Task: estimate the DFT-PBEsol result for Si at the N position (Si_N) in CuNO3 (space group R-3c, no. 167) (substituted fraction x = 1/8).
Answer: computed occupied-unoccupied gap 0.000 eV and computed widest band gap in the vicinity of the Fermi level 0.237 eV

Task: estimate the optB88-vdW result for a neutral Ga vacancy (6-fold site) in MgZnGa4O8 (space group R3m) (56-atom cell) (remark: doubtful).
Answer: computed occupied-unoccupied gap 0.000 eV

Q: What does SOGGA11-X give for Zr at the Y position (Zr_Y) in KS4SiY (space group P2_1, no. 4) (substituted fraction x = 1/4)?
A: The computed occupied-unoccupied gap is 3.353 eV, the total spin magnetic moment of the cell is 1 μ_B and the maximum site-projected spin moment is 0.657 μ_B.

Task: estimate the HISS result for SrCu2B2O6 (space group I4/mcm) (remark: not the ground state).
Answer: computed occupied-unoccupied gap 4.394 eV and maximum site-projected spin moment 0.763 μ_B

Q: What does hybrid DFT (HSE06) give for Si at the As position (Si_As) in AsGa6N2P3 (space group P3m1, no. 156) (substituted fraction x = 1/4)?
A: The computed occupied-unoccupied gap is 0.000 eV.

Q: What does hybrid DFT (HSE06) give for the barium vanadium oxide Ba3VO5 (space group I4/mcm, no. 140)?
A: The computed occupied-unoccupied gap is 2.361 eV and the maximum site-projected spin moment is 0.912 μ_B.

Q: What does HSE03 give for P substituting for O (4-fold site) in K2Al2O3F2 (space group C2/m) (1 in 12)?
A: The computed occupied-unoccupied gap is 1.798 eV, the total spin magnetic moment of the cell is 1 μ_B and the maximum site-projected spin moment is 0.446 μ_B.

Task: estimate the r2SCAN+D3(BJ) result for In at the Sn position (In_Sn) in tin germanide SnGe5 (space group Cm, no. 8) (substituted fraction x = 1/6).
Answer: computed occupied-unoccupied gap 0.000 eV